At the r2SCAN+rVV10 level, Ge3SnTe4Y8 in R-3m shows a spectral reflectance R(λ) at 450 nm of 34 %, a spectral reflectance R(λ) at 550 nm of 36 %, a spectral reflectance R(λ) at 633 nm of 39 % and a spectral reflectance R(λ) at 650 nm of 39 %.
At the r2SCAN level, InY2Zn in P4/mmm shows a spectral reflectance R(λ) at 450 nm of 56 %, a spectral reflectance R(λ) at 550 nm of 55 %, a spectral reflectance R(λ) at 633 nm of 56 % and a spectral reflectance R(λ) at 650 nm of 57 %.
At the r2SCAN level, Mg2PtZn in Cmcm shows a spectral reflectance R(λ) at 450 nm of 63 %, a spectral reflectance R(λ) at 550 nm of 69 %, a spectral reflectance R(λ) at 633 nm of 66 % and a spectral reflectance R(λ) at 650 nm of 66 %.
According to r2SCAN, IrNi2Sb6 in P-31m has a spectral reflectance R(λ) at 450 nm of 64 %, a spectral reflectance R(λ) at 550 nm of 65 %, a spectral reflectance R(λ) at 633 nm of 62 % and a spectral reflectance R(λ) at 650 nm of 60 %.